First-principles data

a lone Sn ad-atom directly on ZrN(100), with no layer in between was studied in r2SCAN+rVV10 (remark: the program warned about an electronic state), where its nearest N neighbor distance at the minimum-energy binding site equals 2.23 Å, its zad − z_top(clean) at the lowest-energy site equals 2.04 Å, its Bader charge in the ground-state adsorption site equals -0.55 e and its absolute value of the Hirshfeld-projected spin moment on the adatom, most stable site equals 0.00 Bohr magnetons.